AuH [No. 186] by optB88-vdW -> lowest zone-centre optic mode frequency (negative when imaginary) -32.83 cm^-1
Cu₂CaGeS₂Se₂ [No. 5] by MACE-MPA-0 (machine-learned potential) -> lowest zone-centre optic mode frequency (negative when imaginary) 51.82 cm^-1
Pt3Pd4Sn [C2/m] by PET-OMat-S (machine-learned potential) -> lowest zone-centre optic mode frequency (negative when imaginary) 62.95 cm^-1
Ca₄Ti₃O₁₀ [No. 139] by SevenNet-0 (machine-learned potential) -> lowest zone-centre optic mode frequency (negative when imaginary) -105.6 cm^-1
Ti₂FeIr₂CoAl₂ [No. 115] by MACE-MPA-0 (machine-learned potential) -> lowest zone-centre optic mode frequency (negative when imaginary) 110.5 cm^-1
AlSc₆InN₈ [No. 12] by PET-OMat-S+D3(BJ) (machine-learned potential) -> lowest zone-centre optic mode frequency (negative when imaginary) -64.25 cm^-1
Mo₄CoPt₂Ni [No. 38] by MACE-MPA-0 (machine-learned potential) -> lowest zone-centre optic mode frequency (negative when imaginary) 65.38 cm^-1
C₂₀H₁₈F₂N₂O₄ [No. 2], under 0.5 GPa pressure by rVV10 -> lowest zone-centre optic mode frequency (negative when imaginary) 47.82 cm^-1
Ag₄Au₅Mn [No. 10] by PET-OMat-S (machine-learned potential) (remark: not the ground state) -> lowest zone-centre optic mode frequency (negative when imaginary) 39.85 cm^-1
AgAu₂In [No. 36] by SevenNet-0 (machine-learned potential) (remark: doubtful: it relaxed to a cell whose proportions differ from the given one's by over 8%) -> lowest zone-centre optic mode frequency (negative when imaginary) 17.01 cm^-1
BeCo2Si [P4/mmm] by vdW-DF2 -> lowest zone-centre optic mode frequency (negative when imaginary) 163.4 cm^-1
Cu₅In₂ [No. 66] by DFT (PBEsol) -> lowest zone-centre optic mode frequency (negative when imaginary) 43.79 cm^-1